{"formula": "TiPt2Al", "sg": "P4/mmm", "case": "(110) surface, 4.0 Å film", "xc": "HISS+SOC", "workfunction [eV]": 4.56}
{"formula": "CoAl12 intermetallic", "sg": "Im-3", "case": "(001) face, thickness t = 7.4 Å", "xc": "DFT-LDA", "workfunction [eV]": 4.18}
{"formula": "SrPtIn", "sg": "P-62m", "case": "(10-10) surface, 13.1 Å film", "xc": "r²SCAN+SOC", "workfunction [eV]": 2.52}
{"formula": "WCr5 intermetallic", "sg": "C2/m", "case": "(100) face, thickness t = 8.6 Å", "xc": "HSE12s", "workfunction [eV]": 3.68}
{"formula": "Ta3NbMo2 intermetallic", "sg": "P4/mmm", "case": "(110) face, thickness t = 4.5 Å", "xc": "r2SCAN meta-GGA", "workfunction [eV]": 4.53}
{"formula": "V5Au intermetallic", "sg": "Cmmm", "case": "(100) face, thickness t = 4.4 Å", "xc": "DFT (PBEsol)", "workfunction [eV]": 4.57}
{"formula": "RhPd", "case": "(11-20) film, about 10 Å thick, with Pt for the outermost Pd", "xc": "HSE06 hybrid DFT", "workfunction [eV]": 5.05}
{"formula": "ScMnPt2 intermetallic", "sg": "I4/mmm", "case": "(100) face, thickness t = 8.2 Å", "xc": "r²SCAN+rVV10", "workfunction [eV]": 4.22}
{"formula": "AgCuZn2 intermetallic", "sg": "R-3m", "case": "(11-20) face, thickness t = 8.2 Å", "xc": "vdW-DF-C09", "workfunction [eV]": 3.93}
{"formula": "UCuPO", "sg": "P4/nmm", "case": "(100) surface, 7.4 Å film", "xc": "r2SCAN meta-GGA", "workfunction [eV]": 3.70}
{"formula": "Sc2Pd2Sn", "sg": "P4/mbm", "case": "(100) surface, 11.2 Å film", "xc": "r2SCAN meta-GGA", "workfunction [eV]": 3.37}
{"formula": "Nb2W", "case": "(001) film, about 10 Å thick, with Si for the outermost Nb", "xc": "vdW-DF", "workfunction [eV]": 4.60}
{"formula": "CoPt3", "sg": "Pm-3m", "case": "(111) surface, 6.6 Å film", "xc": "r2SCAN meta-GGA", "workfunction [eV]": 5.34}
{"formula": "W2ReS3Se3", "sg": "Cm", "case": "sheet, 1 layer", "xc": "r²SCAN+D3(BJ)-ATM", "remark": "doubtful", "workfunction [eV]": 3.70}
{"formula": "CaLaZnIn", "sg": "F-43m", "case": "(110) surface, 5.3 Å film", "xc": "vdW-DF3-opt1", "workfunction [eV]": 3.19}
{"formula": "titanium cobalt nickel silicide (Ti2CoNiSi2)", "sg": "Pmc2_1", "case": "(010) face, thickness t = 6.9 Å", "xc": "r2SCAN meta-GGA", "workfunction [eV]": 3.83}
{"formula": "Zr8Au intermetallic", "sg": "I4/mmm", "case": "(001) face, thickness t = 4.2 Å", "xc": "r2SCAN meta-GGA", "workfunction [eV]": 3.66}
{"formula": "Zr4HfC4N (001) surface", "sg": "I4/mmm", "case": "thickness t = 11.6 Å", "xc": "r2SCAN meta-GGA", "workfunction [eV]": 3.55}
{"formula": "Pt2Cu intermetallic", "sg": "I4/mmm", "case": "(001) face, thickness t = 11.2 Å", "xc": "HSE12", "workfunction [eV]": 5.91}
{"formula": "Sc5Si2Te2", "case": "(001)-oriented film, ca. 11 Å thick, in the ordered crystal's own setting, outermost Sc sites occupied by Ga", "xc": "DFT-LDA", "workfunction [eV]": 4.39}
{"formula": "zirconium vanadium selenide (ZrVSe4)", "sg": "P2/m", "case": "atomically thin sheet, 2 ML", "xc": "DFT-LDA", "workfunction [eV]": 5.70}
{"formula": "MgZrZn2 intermetallic", "case": "(110)-oriented film, approximately 9 Å thick, with In on the outermost Mg sites", "xc": "r2SCAN meta-GGA", "workfunction [eV]": 4.01}
{"formula": "Cu3Sn intermetallic", "case": "(0001)-oriented film, ca. 8 Å thick", "xc": "DFT (PBEsol)", "remark": "doubtful: the k-mesh, or the interpolation on it, may be too coarse", "workfunction [eV]": 4.60}
{"formula": "MoRuNi intermetallic", "sg": "P2_1/m", "case": "(010) face, thickness t = 6.3 Å", "xc": "r2SCAN meta-GGA", "workfunction [eV]": 4.85}